{"compound": "gas-phase dissociative electron attachment e⁻ + InH(OtBu) → In(OtBu)⁻ + H", "method": "B2GP-PLYP-D3(BJ)//ωB97X-D3(BJ)", "remark": "not checked against measurements", "reaction threshold energy from thermochemistry at 0 K [eV]": 0.64}
{"compound": "electron-impact dissociative attachment of SnHCl2 gas forming SnHCl and Cl⁻", "method": "B2GP-PLYP-D3(BJ)//ωB97X-D3(BJ)", "remark": "not checked against measurements", "reaction threshold energy from thermochemistry at 0 K [eV]": -1.13}
{"compound": "the gas-phase ion-pair formation e⁻ + C5F10O → (CF3)2CFCO⁻ (as loosely held pieces) + CF3⁺ + e⁻", "system": "parent molecule: perfluoro(3-methyl-2-butanone)", "method": "r²SCAN-D4//ωB97X-D3(BJ)", "remark": "not checked against measurements", "reaction threshold energy from thermochemistry at 0 K [eV]": 10.02}
{"compound": "the gas-phase dissociative ionization e⁻ + GeMe(OMe)2 → GeMe(OMe) + OCH3⁺ (rearranged) + 2 e⁻", "method": "r²SCAN-D4//ωB97X-D3(BJ)", "remark": "not checked against measurements", "reaction threshold energy from thermochemistry at 0 K [eV]": 9.58}
{"compound": "electron-impact dissociative attachment of MoO2F2 gas forming MoO2F and F⁻", "method": "r²SCAN-D4//ωB97X-D3(BJ)", "remark": "not checked against measurements", "reaction threshold energy from thermochemistry at 0 K [eV]": 2.51}
{"compound": "gas-phase dissociative ionization e⁻ + Ni(CO)(CNMe) → Ni(CO)⁺ + CNMe + 2 e⁻", "system": "CNMe: methyl isocyanide", "method": "ωB97M-V//ωB97X-D3(BJ)", "remark": "not checked against measurements; unsure, as CCSD(T) disagrees", "reaction threshold energy from thermochemistry at 0 K [eV]": 9.01}
{"compound": "gas-phase dissociative electron attachment e⁻ + Si(OH)2(OMe)2 → Si(OH)(OMe)2⁻ + OH", "method": "ωB97M-V//ωB97X-D3(BJ)", "remark": "not checked against measurements", "reaction threshold energy from thermochemistry at 0 K [eV]": 4.40}
{"compound": "gas-phase dissociative electron attachment e⁻ + Zn(CH2tBu)Cl → Zn(CH2tBu)⁻ + Cl", "method": "B2GP-PLYP-D3(BJ)//ωB97X-D3(BJ)", "remark": "not checked against measurements", "reaction threshold energy from thermochemistry at 0 K [eV]": 3.82}
{"compound": "electron-impact dissociative attachment of HfCl3I gas forming HfCl3 and I⁻", "method": "r²SCAN-D4//ωB97X-D3(BJ)", "remark": "not checked against measurements", "reaction threshold energy from thermochemistry at 0 K [eV]": 0.70}
{"compound": "appearance of Cl⁺ from gaseous CrOCl2 under electron impact (co-products: CrOCl + 2 e⁻)", "method": "CCSD(T)//ωB97X-D3(BJ)", "remark": "not checked against measurements; some of this molecule's thresholds have a large triples correction", "reaction threshold energy from thermochemistry at 0 K [eV]": 16.64}
{"compound": "electron-impact ion-pair formation from gas-phase Si(CF3) giving Si⁺ + CF3⁻", "method": "B2GP-PLYP-D3(BJ)//ωB97X-D3(BJ)", "remark": "not checked against measurements", "reaction threshold energy from thermochemistry at 0 K [eV]": 9.10}
{"compound": "gas-phase dissociative ionization e⁻ + SiF3(NHMe) → SiF2(NHMe)⁺ + F + 2 e⁻", "method": "B2GP-PLYP-D3(BJ)//ωB97X-D3(BJ)", "remark": "not checked against measurements", "reaction threshold energy from thermochemistry at 0 K [eV]": 14.19}